Calculated properties

Crystal & Space group & Theory & Bulk modulus B$_{0}$ [GPa] \\
\hline
monoclinic Cu$_{2}$GeHgS$_{3}$Te & Cm, No. 8 & DFT (r2SCAN) & 67 \\